| Formula | Space group | Functional | CBM effective mass [m_e] |
|---|---|---|---|
| TiSiO₄ | P4̄2₁m, #113 | hybrid DFT (HSE06) | 1.94 |
| MgZn₃Ge₂O₈ | R3̄m, #166 | hybrid DFT (HSE06) | 0.28 |
| SrMg₅Te₂Se₄ | C2, #5 | DFT (PBEsol) | 0.34 |
| AlSiS₃ | P3̄1m, #162 | DFT-LDA | 0.43 |